Calculated properties

hydrogen interstitial (H_i) in a-In-Ga-Zn-O with In:Ga:Zn = 1:3:6, 154-atom supercell, sample 7 | r²SCAN + transition-state theory (remark: a learned potential made the glass; not checked against measurements) | proton/deuteron diffusivity ratio (100 °C): 1.4 | proton/deuteron diffusivity ratio (200 °C): 1.5 | proton/deuteron diffusivity ratio (300 °C): 1.5 | proton/deuteron diffusivity ratio (400 °C): 1.5